DFT results

| Compound | Symmetry | Case | Functional | Calculated band gap [eV] |
|---|---|---|---|---|
| 9R-barium ruthenate | R-3m, rhombohedral | +1.5% uniaxial strain along [1-100] | LDA | 0.00 |